DFT results

Q: What does r²SCAN ΔSCF on r²SCAN+rVV10 geometries give for a surface Mg atom (bonded to 5 O, and to O of the adsorbate; level with the adsorbate-free surface's top heavy atom; one of 2 alike) beside intact adsorbed CoCp(CO)2 on clean (100)-oriented MgO surface (coverage 0.71 per nm²) (remark: its lab check passed, but had no case like this)?
A: The magnesium 2p3/2 core-electron binding energy shift (ΔCEBE) from the same level in the substrate is 0.62 eV, the initial-state contribution to the substrate-referenced magnesium 2p3/2 binding-energy shift is 0.46 eV and the final-state component of the Mg 2p3/2 CLS (referenced to the substrate line) is 0.16 eV.

Task: estimate the r²SCAN ΔSCF on r²SCAN+rVV10 geometries result for a Mg atom (in C5H5Mg; bonded to 3 C, and to 2 N of the surface) of the adsorbed product of the step N-H* + MgCp2 → N-Mg(C5H5)* + CpH on AlN(10-10), with one NH2 on each top Al and one H on each top N (coverage 1.08 per nm²) (remark: not checked against measurements; the product may have lower forms).
Answer: Mg 2p3/2 CLS relative to Mg with 10 C neighbors in gaseous Mg(C5H5)2 -1.75 eV, initial-state part of the Mg 2p3/2 shift (relative to Mg bonded to 10 C in gaseous MgCp2) -0.65 eV and final-state (screening) part of the Mg 2p3/2 shift (relative to Mg bonded to 10 C in gaseous MgCp2) -1.10 eV